Computed values

Q: What does TASK give for near-interface oxygen vacancy in a-La2O3/a-SiO2 (1.6 Å into the a-SiO2 from interface 1) (remark: one site in one model; the defect moves or rebonds away from this site; the same calculation in HSE06 missed its lab check)?
A: The transition level above valence band of amorphous La2O3 (+2/0) is 2.40 eV.